DFT results

PtU2S4 (space group Fdd2) by r2SCAN => mean Bader basin volume (Pt) 21.1 Å³, mean Bader basin volume (U) 18.7 Å³, mean Bader basin volume (S) 22.8 Å³
Ca3Au9Ga2 (space group Pnnm) by r2SCAN => mean Bader basin volume (Ca) 13.7 Å³, mean Bader basin volume (Au) 23.9 Å³, mean Bader basin volume (Ga) 14.9 Å³
NiMn₂N₂ (space group I4/mmm) by r2SCAN => mean Bader basin volume (Ni) 12.1 Å³, mean Bader basin volume (Mn) 8.4 Å³, mean Bader basin volume (N) 9.8 Å³
Y₂HfCo₂ (space group Immm) by r2SCAN => mean Bader basin volume (Y) 17.0 Å³, mean Bader basin volume (Hf) 22.6 Å³, mean Bader basin volume (Co) 22.8 Å³
B-type lutetia by r2SCAN => mean Bader basin volume (Lu) 11.8 Å³, mean Bader basin volume (O) 13.5 Å³
K₂LiUSe₄ (space group P2/m) by r2SCAN+rVV10 => mean Bader basin volume (K) 21.3 Å³, mean Bader basin volume (Li) 4.2 Å³, mean Bader basin volume (U) 20.0 Å³, mean Bader basin volume (Se) 38.4 Å³
Ga2(HPO3)3 (space group P63/m) by r2SCAN => mean Bader basin volume (Ga) 6.8 Å³, mean Bader basin volume (H) 10.6 Å³, mean Bader basin volume (P) 3.6 Å³, mean Bader basin volume (O) 15.3 Å³
Nb6Rh5Ir (space group Immm) by r2SCAN => mean Bader basin volume (Nb) 13.4 Å³, mean Bader basin volume (Rh) 17.5 Å³, mean Bader basin volume (Ir) 19.8 Å³
Fe₄Rh₃Pt₂ (space group C2/m) by r2SCAN => mean Bader basin volume (Fe) 10.2 Å³, mean Bader basin volume (Rh) 15.6 Å³, mean Bader basin volume (Pt) 18.2 Å³
Ba₃SrMo₂O₉ (space group P3̄m1) by r2SCAN+U => mean Bader basin volume (Ba) 23.5 Å³, mean Bader basin volume (Sr) 15.1 Å³, mean Bader basin volume (Mo) 9.4 Å³, mean Bader basin volume (O) 13.9 Å³
C₁₆H₉ClO₄ (space group P1̄) by r2SCAN+rVV10 => mean Bader basin volume (C) 9.4 Å³, mean Bader basin volume (H) 6.3 Å³, mean Bader basin volume (O) 15.9 Å³, mean Bader basin volume (Cl) 30.4 Å³
ScTiMo₂C₃ (space group Cm) by r2SCAN => mean Bader basin volume (Sc) 9.5 Å³, mean Bader basin volume (Ti) 9.2 Å³, mean Bader basin volume (Mo) 15.3 Å³, mean Bader basin volume (C) 12.0 Å³
Y₂ZnTe (space group Cmcm) by r2SCAN+rVV10 => mean Bader basin volume (Y) 18.1 Å³, mean Bader basin volume (Zn) 30.1 Å³, mean Bader basin volume (Te) 38.7 Å³
Ba₃AlSe₄Cl (space group Pnma) by r2SCAN+rVV10 => mean Bader basin volume (Ba) 27.6 Å³, mean Bader basin volume (Al) 5.5 Å³, mean Bader basin volume (Se) 37.8 Å³, mean Bader basin volume (Cl) 33.7 Å³
Ca₅Cr₃O₁₂Cl (space group P6₃) by r2SCAN+U => mean Bader basin volume (Ca) 12.2 Å³, mean Bader basin volume (Cr) 7.7 Å³, mean Bader basin volume (Cl) 30.0 Å³, mean Bader basin volume (O) 15.5 Å³
Ni₁₅SnSb₄ (space group P4/mmm) by r2SCAN => mean Bader basin volume (Ni) 11.4 Å³, mean Bader basin volume (Sn) 14.9 Å³, mean Bader basin volume (Sb) 16.2 Å³
Ag4SiTe5 (space group I4) by r2SCAN+rVV10 => mean Bader basin volume (Ag) 20.0 Å³, mean Bader basin volume (Si) 15.3 Å³, mean Bader basin volume (Te) 29.9 Å³
KCaCo₂Cl₈ (space group P1̄) by r2SCAN+U+rVV10 => mean Bader basin volume (K) 23.5 Å³, mean Bader basin volume (Ca) 13.2 Å³, mean Bader basin volume (Co) 12.1 Å³, mean Bader basin volume (Cl) 31.4 Å³
Ba₃Pd₄Sn₂ (space group C2/m) by r2SCAN => mean Bader basin volume (Ba) 29.3 Å³, mean Bader basin volume (Pd) 28.5 Å³, mean Bader basin volume (Sn) 29.1 Å³
Li₂Y₂PaSe₆ (space group C2/m) by r2SCAN+rVV10 => mean Bader basin volume (Li) 4.1 Å³, mean Bader basin volume (Y) 15.0 Å³, mean Bader basin volume (Pa) 20.9 Å³, mean Bader basin volume (Se) 36.5 Å³
In₂GaSn₃ (space group C2/m) by r2SCAN => mean Bader basin volume (In) 26.2 Å³, mean Bader basin volume (Ga) 20.7 Å³, mean Bader basin volume (Sn) 28.8 Å³
Ca2Sn3O8 (space group C2/m) by r2SCAN => mean Bader basin volume (Ca) 12.8 Å³, mean Bader basin volume (Sn) 10.1 Å³, mean Bader basin volume (O) 15.5 Å³
MgZrO₃ (magnesium zirconate) (space group R3c) by r2SCAN => mean Bader basin volume (Mg) 4.7 Å³, mean Bader basin volume (Zr) 10.2 Å³, mean Bader basin volume (O) 14.2 Å³
Ca₂Rh₃AlSi₄ (space group P4̄m2) by r2SCAN => mean Bader basin volume (Ca) 12.8 Å³, mean Bader basin volume (Rh) 22.4 Å³, mean Bader basin volume (Al) 7.3 Å³, mean Bader basin volume (Si) 17.3 Å³